Computed values

compound & space group & theory & remark & E$_{mix}$ (ref. TeSO$_{4}$ and TeSeO$_{4}$, both Ima2) [meV per atom] \\
\hline
Te2SeSO8 & Cm & MACE-MPA-0 (machine-learned potential) & doubtful: the cell and its end members may not have kept one structure & -1.165 \\